formula, symmetry, case, method, remark, result
hydrogenated amorphous silicon carbonitride (SiCN:H) with 39% H (modelled as Si36N22C28H54), -, "reaction Si-CH3 + HBr → Si-Br + CH4 of one molecule with one Si-CH3 bond, at one 1.86 Å bond picked as typical, with the attacked Si bonded to 2 N and 2 C, and the leaving C to 3 H and 1 Si at angles of 110°, 111° and 112° to the bond, with the molecule beside it, before it reacts", r2SCAN+rVV10, the glass is a bond-switching model, Bader charge on Si at the site of attack 2.96 e; q_Bader(leaving C) -0.72 e; Bader effective charge of the Br atom originating from the molecule -0.17 e; QTAIM charge of the transferred H atom 0.16 e
the reaction CH2CHCHCH2O* → CH2CHCCH2O* + H* on Ru(10-11), -, -, harmonic transition-state theory on optB88-vdW//rev-vdW-DF2, the same calculation in rev-vdW-DF2 missed its lab check on barriers, log10 of the forward rate constant in s⁻¹ at 200 °C 12.0; log10 of the forward rate constant in s⁻¹ at 300 °C 12.3; log10 of the forward rate constant in s⁻¹ at 400 °C 12.4; log10 of the reverse reaction rate per site in s⁻¹ at unit coverages and 300 °C 7.6
elementary step Ni(PF3)4* → Ni(PF3)3* + PF3* over the Al/Ni termination of NiAl(110) after deposition of 12.2 Al atoms per nm², -, 1.64 nm² surface supercell, harmonic transition-state theory on r2SCAN+rVV10//rev-vdW-DF2, "the same calculation in rev-vdW-DF2 missed its lab check on clean surfaces' barriers; may be too fast, as any rise to the separated fragments isn't counted", log10 of the forward rate constant in s⁻¹ at 200 °C 0.2; log10 of the forward rate constant in s⁻¹ at 300 °C 2.4; log10 of the forward rate constant in s⁻¹ at 400 °C 3.9; log10 of the reaction probability per gas-surface collision at 300 °C -11.0
gaseous MnCp2⁺, -, "triplet, cation of: bis(cyclopentadienyl)manganese", ωB97X-D3(BJ), -, Hirshfeld charge q(Mn) 0.27 e; sum of Hirshfeld atomic charges over each C5H5 ligand 0.36 e; Hirshfeld spin density on Mn 2.06; Hirshfeld spin population on each cyclopentadienyl ligand -0.03
Ru(acac)2(CO) adsorbed on Al-terminated RuAl(100), -, acac: acetylacetonate, rev-vdW-DF2, "this method missed its lab check; some starts fell apart, so it may be short-lived", "energy of formation from Ru(s), CH4(g), H2O(g) and H2(g) 7.46 eV"
amorphous In-Ga-Zn oxide (In:Ga:Zn = 3:1:1), -, "O atom (neighbours Ga at 1.90 Å (which has 5 O), Zn at 1.91 Å (4 O), Zn at 2.12 Å (5 O), In at 2.16 Å (6 O)), defect-free, quenched sample 1, 1 eV broadening, energy scale calibrated to ZnO's measured peak", r2SCAN with half a core hole, not checked against measurements; a learned potential made the glass, peak absorption cross section at the oxygen K edge (1st peak out of 2) 1.41 Mb; O K-edge absorption cross section at the 2nd of 2 peaks 0.83 Mb
methylated a-SiO2 (SiOCH model) with 2.8 Si-CH3 and 1.4 OH per nm², -, "reaction O-H* + MoO2Br2 → O-MoOBr2(OH)*, at a gas pressure of 10 Pa, in a 1.45 nm² simulation cell", transition-state theory on r2SCAN+rVV10, this method missed its lab check on sticking probabilities; one patch of a glass that a learned potential made; the slab may have a lower form; with estimated vibrations, "log10 of the pre-exponential factor for the reaction from the adsorbed state in s⁻¹ at 250 °C 12.3; lg(k/s⁻¹) for the reaction starting from the adsorbed state, 250 °C 3.3"
4H-SiC, P63mc, "Na on C's site, on the 2b site with 4 Si neighbours at a mean 1.88 Å", DD-RSH-CAM, -, zero-phonon line for hole capture in charge state +1 1.72 eV; lattice relaxation energy for hole capture by the +1 charge state 0.42 eV; average phonon energy ⟨ħω⟩ for hole trapping at a defect of charge +1 56 meV; classical barrier height Eb for nonradiative h⁺ capture at q = +1 1.00 eV; emission maximum assuming radiative hole capture by a center of charge +1 1.30 eV; 300 K emission peak width (FWHM) for capture of a VBM hole by the +1 charge state 0.40 eV
wurtzite GaN, P63mc, "interstitial O, in its lowest form at each charge", HSE06, the same atoms are lower as another defect; not checked against measurements, "V_rel (q = +1, EF = VBM) 12.4 Å³; relaxation volume for q = +1, EF at the CBM 18.5 Å³; strain derivative of the defect formation energy, dE_f/dε, for biaxial tension in the (001) plane, q = +1, EF at the VBM -270 meV/%; strain derivative of the defect formation energy for uniaxial stress along [100] (tensile strain positive), charge state +1, EF at the VBM, minimum over defect orientations -116 meV/%; maximum strain derivative of the defect formation energy over orientations, uniaxial tension along [100], charge state +1, Fermi level at the VBM -43 meV/%"
interstitial O2 in amorphous Ga-Zn-O (Ga:Zn = 2:1), -, "at a void-edge site hosting molecular O2 (S = 1) at q = 0, neither O coordinated to a metal", HISS, "a learned potential made the glass; not checked against measurements, and a related check on crystals missed; one site in one model", effective U parameter (correlation energy) -0.06 eV
the aqueous cleavage of the Sn-O bond of Sn(OH)3-OSi(OH)3 (a cluster model of a silicate of Sn) by water, -, "3 further explicit waters, in pure water, hydrolysis", r2SCAN-D4/SMD//B3LYP-D4, "this method missed its lab check; the change with temperature is unreliable; rough, as its top isn't a saddle; the metal has fewer neighbors than in many solids, so may react far more easily than its film; the metal may hold too few waters; ωB97M-V's barriers on metals are below measured ones; forms with a further bridge, which can be much lower, were left out", common logarithm of the transition-state theory (TST) rate per bond per second in pure water at 80 °C 6.3; common logarithm of the transition-state theory (TST) rate per bond per second in pure water at 160 °C 7.3
copper (Cu), Fm-3m, "freestanding [100]-oriented nanowire, 0.45 nm in diameter,, 5-atom repeat unit, axial transport at 300 K", PBEsol on rescaled r2SCAN geometries, not checked against measurements; very sensitive to the Fermi level, ballistic-limit conductance (chemical potential shift Δμ = -0.2 eV) 1.20 G₀; ballistic-limit conductance (chemical potential shift Δμ = -0.1 eV) 1.02 G₀; ballistic-limit conductance (chemical potential shift Δμ = +0.1 eV) 2.86 G₀; ballistic-limit conductance (chemical potential shift Δμ = +0.2 eV) 3.01 G₀